Computed values

At the r2SCAN level, tetragonal WNiRhIr (space group I-4m2) shows an ε2 at 0.5 eV excluding the intraband (Drude) term of 92, an ε2 at 0.75 eV excluding the intraband (Drude) term of 53, an ε2 at 1 eV excluding the intraband (Drude) term of 39, an ε2 at 1.25 eV excluding the intraband (Drude) term of 34, an ε2 at 1.5 eV excluding the intraband (Drude) term of 27 and an ε2 at 2 eV excluding the intraband (Drude) term of 32.

According to r2SCAN, orthorhombic CsGaH4 (space group Pnma) has an effective mass of holes in the a direction of 2.6 m_0, a hole effective mass along the b axis of 4.0 m_0 and a hole effective mass along the c axis of 6.6 m_0.

At the HSE06 level, monoclinic Na2Li2PaSe4 (space group C2/m) shows a calculated Eg of 2.11 eV.

According to r²SCAN shifted to the HSE06 gap, triclinic La4Zr3O12 (space group P-1) has a static index of refraction (electronic only) of 2.03, a high-frequency dielectric constant of 4.12, a 589 nm refractive index of 2.07, a long-wavelength Δn of 0.038, a refractive-index anisotropy at 589 nm of 0.041 and an Abbe number Vd of 39.

According to r²SCAN+rVV10, orthorhombic Rb2BiTe2 (space group Cmc21) has an occupied Te 5s band center relative to the valence band maximum of -10.01 eV, a tellurium 5p occupation number per atom of 4.8 and an occupied Te 5p band center relative to the valence band maximum of -1.45 eV.

According to r2SCAN, LiGeS (space group P-3m1) has a Ge–S nearest-neighbor distance of 2.23 Å and a Li–S nearest-neighbor distance of 2.41 Å.

According to r²SCAN+rVV10, monoclinic C10H12N2O2 (space group P21) has an average C Bader charge of 0.42 e, an average H Bader charge of 0.05 e, an average O Bader charge of -1.16 e and an average N Bader charge of -1.26 e.

At the r²SCAN + spin-orbit coupling level, tetragonal RaNH (space group I4mm) shows a valence-band spin splitting of 0.00 meV, a conduction-band spin splitting of 2 meV and a coefficient α of the linear-in-k spin splitting in the conduction band of 0.16 eV Å.

According to r²SCAN+U+rVV10 shifted to the HSE06 gap, monoclinic CsFePuCl6 (space group C2) has a refractive index (589 nm, 3° from c) of 1.62, a refractive index at 589 nm for light polarized along b of 1.65 and a refractive index at 589 nm nearly normal to the bc plane of 1.65.

According to r2SCAN, tetragonal LaCuAlGe2 (space group I-4m2) has an average volume per atom of 19.4 Å3/atom.

At the r2SCAN level, tetragonal RhPdPtCu (space group P4mm) shows a size of the spin moment per rhodium atom with spin-orbit interaction included of 1.10 μB, a size of the spin moment per palladium atom with spin-orbit interaction included of 0.35 μB, a size of the spin moment per platinum atom with spin-orbit interaction included of 0.33 μB and a total spin magnetization with SOC of 1.77 μB per formula unit.

At the r²SCAN+rVV10 level, orthorhombic KGaSb4 (space group Pnma) shows an average K Bader charge of 0.78 e, an average Ga Bader charge of 0.29 e and an average Sb Bader charge of -0.27 e.

At the r²SCAN+U level, trigonal RbW3Cl9 (space group P-3) shows an average Rb Bader charge of 0.90 e, an average W Bader charge of 1.48 e and an average Cl Bader charge of -0.59 e.

According to r2SCAN, CaLaAu2 (space group Fm-3m) has an ε2 at 0.5 eV excluding the intraband (Drude) term of 58, an ε2 at 0.75 eV excluding the intraband (Drude) term of 37, an ε2 at 1 eV excluding the intraband (Drude) term of 16, an ε2 at 1.25 eV excluding the intraband (Drude) term of 11, an ε2 at 1.5 eV excluding the intraband (Drude) term of 11 and an ε2 at 2 eV excluding the intraband (Drude) term of 8.1.

At the r²SCAN+rVV10 level, monoclinic GdInI6 (space group C2) shows a gadolinium 5d occupation number per atom of 1.8, a gadolinium 4f occupation number per atom of 7.1, an occupied Gd 4f band center relative to the valence band maximum of -4.60 eV, an indium 5s occupation number per atom of 1.0, an occupied In 5s band center relative to the valence band maximum of -5.51 eV and an indium 5p occupation number per atom of 1.7.

At the r2SCAN level, trigonal SrCu2Se2 (space group P-3m1) (remark: elastically unstable) shows a C11 of 115 GPa, a C12 of 40.6 GPa, a C13 of 39.1 GPa, a C33 of 120 GPa, a C44 of -9.2 GPa and a C14 of 1.3 GPa.

At the r2SCAN level, tetragonal Ca2Ag4Zn3Ga (space group P-4m2) (remark: metallic, and in good metals electrons carry most of the heat) shows a bulk/shear modulus ratio of 6.00, a longitudinal sound velocity vL of 3.53 km s⁻¹, a transverse acoustic velocity of 1.30 km s⁻¹, a mean sound velocity vm of 1.48 km s⁻¹, a TD of 161 K and an amorphous limit of the lattice thermal conductivity of 0.46 W m⁻¹ K⁻¹.

At the r²SCAN shifted to the HSE06 gap level, tetragonal Cs3ZnH5 (space group I4/mcm) shows a static index of refraction (electronic only) of 1.75, a high-frequency dielectric constant of 3.06, a 589 nm refractive index of 1.80, a long-wavelength Δn of 0.016, a refractive-index anisotropy at 589 nm of 0.019 and an Abbe number Vd of 22.

According to r²SCAN+rVV10, the 119Sn Mössbauer spectrum of trigonal KAgSnBr6 (space group P-31c) has a Sn Mössbauer isomer shift with respect to CaSnO3 or SnO2 of 1.07 mm/s, a quadrupole splitting (QS) at the Sn site of 0.03 mm/s, a zz component of the Sn electric-field-gradient tensor in its principal axis system of -0.31 ×10²¹ V/m² and a Sn quadrupolar asymmetry parameter ηQ of 0.00.

At the r2SCAN level, orthorhombic CuPtAsSe2 (space group Cmc21) shows a calculated electronic band gap Eg with SOC included of 0.00 eV.

At the r²SCAN+U level, monoclinic ferrous niobate (space group P21/c) shows an enthalpy of formation of -2.67 eV atom⁻¹.

At the r2SCAN level, monoclinic Na6ZnSn2 (space group C2/m) shows a mean Na Bader volume of 12.4 Å^3, a mean Zn Bader volume of 35.6 Å^3 and a mean Sn Bader volume of 71.1 Å^3.

At the r2SCAN level, tetragonal Rh2PdPt (space group P4mm) shows a rhodium 4d occupation number per atom of 8.1, an occupied Rh 4d band center relative to the Fermi level of -3.07 eV, a palladium 4d occupation number per atom of 9.2, an occupied Pd 4d band center relative to the Fermi level of -2.93 eV, a platinum 5d occupation number per atom of 8.9 and an occupied Pt 5d band center relative to the Fermi level of -3.51 eV.

According to r²SCAN+U shifted to the HSE06 gap, triclinic Li2Mn2OF6 (space group P-1) has a refractive index (589 nm, 27° from c) of 1.58, a refractive index at 589 nm for light polarized at 45° to a of 1.68 and a refractive index n at 35° from [010] (λ = 589 nm) of 1.73.